Simulation summary

According to r2SCAN+rVV10, CaSnSeS [Pmm2] has an average volume per atom of 25 Å³/atom.
At the r2SCAN level, TaZn [Cmme] shows a 5d-projected electron count per Ta site in the occupied bands of 4.2, an occupied Ta 5d band centre relative to E_F of -2.13 eV, a 3d-projected electron count per Zn site in the occupied bands of 9.9 and an occupied Zn 3d band centre relative to E_F of -7.68 eV.
According to r2SCAN, Sc2Pd3Si [P63/mmc] has a Pd–Si nearest-neighbor distance of 2.52 angstrom and a Sc–Pd nearest-neighbor distance of 2.87 angstrom.
At the r2SCAN level, Y4NiGa12 [Im-3m] shows a 4p-projected electron count per Ga site in the occupied bands of 2.0 and an occupied Ga 4p band centre relative to E_F of -3.44 eV.
According to r2SCAN, Nb3Ru2Au [P4/mmm] has a 4d-projected electron count per Nb site in the occupied bands of 4.1, an occupied Nb 4d band centre relative to E_F of -2.76 eV, a 4d-projected electron count per Ru site in the occupied bands of 7.2, an occupied Ru 4d band centre relative to E_F of -3.23 eV, a 5d-projected electron count per Au site in the occupied bands of 9.5 and an occupied Au 5d band centre relative to E_F of -5.20 eV.
According to r2SCAN, La2PtAl3 [R-3m] has a principal EFG component V_zz at the La site of 6.73 ×10²¹ V/m², a (V_xx − V_yy)/V_zz at the La site of 0.00, a size of the La NMR quadrupolar coupling C_Q of 33.5 MHz, a La NQR frequency ν_NQR (highest line) of 7.18 MHz, a principal EFG component V_zz at the Al site of 1.34 ×10²¹ V/m² and a (V_xx − V_yy)/V_zz at the Al site of 0.01.
At the r2SCAN level, LiCaLaS3 [Pnma] shows a m_e* of 0.95 m0.
According to r2SCAN+rVV10 shifted to the HSE06 gap, C8H2Ag5N5O9 [P-1] has a photon energy at which the direct absorption coefficient reaches 1 μm⁻¹ of 2.96 eV, a calculated E_onset − E_g of 0.18 eV, a photon energy at which the direct absorption coefficient reaches 10 μm⁻¹ of 3.17 eV, an absorption coefficient at 589 nm from direct transitions of 0.00 per μm and an ideal solar cell efficiency for a 0.5 μm thick absorber with direct absorption only of 4.8 %.
At the r2SCAN+rVV10 level, RbLi2BiCl6 [R-3] shows a Li–Cl nearest-neighbor distance of 2.53 angstrom, a Bi–Cl nearest-neighbor distance of 2.71 angstrom and a Rb–Cl nearest-neighbor distance of 3.26 angstrom.
According to r2SCAN, Pt2Bi [C2/m] has an ε_2 at 3 eV excluding the intraband (Drude) term of 11 and an ε_2 at 5 eV excluding the intraband (Drude) term of 7.5.
According to r2SCAN, Sc2NbGa3 [Cmmm] has a formation energy per atom of -0.5 eV per atom.
According to r2SCAN, Y2ScMgO [P4/mmm] has a formation energy per atom of -1.3 eV per atom.